Calculations on NaBO2 (space group P2_1/c) with r²SCAN yield a high-frequency relative permittivity of 2.15, a lowest optical phonon frequency of 28 cm⁻¹, a wavenumber of the highest vibrational mode at the Brillouin zone center with TO–LO splitting of 1559 cm⁻¹ and a polar coupling factor 1/ε(∞) − 1/ε(0) of 0.216.
With r²SCAN, we obtain for Na2MgSiS4 (space group Pc) a high-frequency relative permittivity of 3.54, a min. optical phonon freq. (Γ point) of 67 cm⁻¹, a wavenumber of the highest vibrational mode at the Brillouin zone center with TO–LO splitting of 561 cm⁻¹ and a mean polar phonon frequency of 212 cm⁻¹.
Calculations on CsBF4 (space group F-43m) with LDA yield a high-frequency relative permittivity of 2.00, a min. optical phonon freq. (Γ point) of 63 cm⁻¹, a wavenumber of the highest vibrational mode at the Brillouin zone center with TO–LO splitting of 1134 cm⁻¹ and a spectral width with ε′ < 0 between 770 and 1250 cm⁻¹ of 68 cm⁻¹.
With r²SCAN, we obtain for Lu(BF4)F2 (space group P-42m) a high-frequency relative permittivity of 1.98, a min. optical phonon freq. (Γ point) of -46 cm⁻¹ and a wavenumber of the highest vibrational mode at the Brillouin zone center with TO–LO splitting of 1234 cm⁻¹.
Calculations on CsTl(NO3)2 (space group R3m) with r²SCAN yield a high-frequency relative permittivity of 2.55, a min. optical phonon freq. (Γ point) of 39 cm⁻¹ and a wavenumber of the highest vibrational mode at the Brillouin zone center with TO–LO splitting of 1428 cm⁻¹.
With r²SCAN, we obtain for Ra2BaI3F3 (space group Cmme) a high-frequency relative permittivity of 3.42, a lowest optical phonon frequency of 43 cm⁻¹ and a highest phonon frequency of 289 cm⁻¹.
With r²SCAN, we obtain for SiAsCl (space group Pmn2_1) a high-frequency relative permittivity of 5.45.
Calculations on glaserite-type K3TmV2O8 with r²SCAN yield a high-frequency relative permittivity of 3.17, a lowest optical phonon frequency of 34 cm⁻¹, a wavenumber of the highest vibrational mode at the Brillouin zone center with TO–LO splitting of 1011 cm⁻¹ and a spectral width with ε′ < 0 between 770 and 1250 cm⁻¹ of 46 cm⁻¹.
Calculations on La2O2Se (space group P-3m1) with r²SCAN yield a high-frequency relative permittivity of 5.16, a min. optical phonon freq. (Γ point) of 102 cm⁻¹ and a wavenumber of the highest vibrational mode at the Brillouin zone center with TO–LO splitting of 524 cm⁻¹.
With r²SCAN, we obtain for Pb(N3)Cl (space group P21/m) a high-frequency relative permittivity of 4.96.
Calculations on YSBr (space group Pmmn) with r²SCAN yield a high-frequency relative permittivity of 4.32.
With r²SCAN, we obtain for Cs2Te3 (space group Cmc2_1) a high-frequency relative permittivity of 6.44, a min. optical phonon freq. (Γ point) of 29 cm⁻¹, a wavenumber of the highest vibrational mode at the Brillouin zone center with TO–LO splitting of 168 cm⁻¹ and a mean polar phonon frequency of 56 cm⁻¹.
Calculations on La2Ti2O7 (space group P2_1) with r²SCAN yield a high-frequency relative permittivity of 5.17, a min. optical phonon freq. (Γ point) of 37 cm⁻¹, a wavenumber of the highest vibrational mode at the Brillouin zone center with TO–LO splitting of 822 cm⁻¹ and a mean polar phonon frequency of 80 cm⁻¹.
Calculations on BiS2 (space group C2/m) with r²SCAN yield a high-frequency relative permittivity of 11.97.
Calculations on WO3 (space group R3) with r²SCAN yield a high-frequency relative permittivity of 4.41, a lowest optical phonon frequency of 50 cm⁻¹, a wavenumber of the highest vibrational mode at the Brillouin zone center with TO–LO splitting of 1004 cm⁻¹, a refractive index for light polarised along the slowest principal axis of 2.10 and a maximum principal-axis Born charge Z* for W of 12.43 e. Experiment gives WO3 (P21/c) an electronic permittivity of 5 (300 K).
With r²SCAN, we obtain for KSb3O5 (space group P21/c) a high-frequency relative permittivity of 3.89, a min. optical phonon freq. (Γ point) of 35 cm⁻¹, a wavenumber of the highest vibrational mode at the Brillouin zone center with TO–LO splitting of 731 cm⁻¹ and a mean polar phonon frequency of 114 cm⁻¹.